Calculations on tetragonal perovskite strontium chromite with r2SCAN+U yield an E(best non-AM order) − E(best AM order) of -26 meV per magnetic atom.